| Compound | Space group | Theory | Result |
|---|---|---|---|
| YFe2C2 | Fddd | r2SCAN | permittivity at 633 nm (ε1) 3.7; permittivity at 633 nm (ε2) 21 |
| monoclinic C$_{19}$H$_{19}$FeN | P2$_1$ | r²SCAN+rVV10 | energy of formation 0.01 eV per atom |
| monoclinic Ag$_2$Cu(SeO$_3$)$_2$ | C2/m | r²SCAN+rVV10 shifted to the HSE06 gap | refractive index at 589 nm (at 67° from a) 1.97; refractive index at 589 nm (at 23° from c) 2.13; refractive index at 589 nm (along b) 2.20 |
| triclinic KTi2H2F11 | No. 2 | HSE06 | calculated least direct gap 6.83 eV; calculated band gap with spin-orbit coupling 6.83 eV |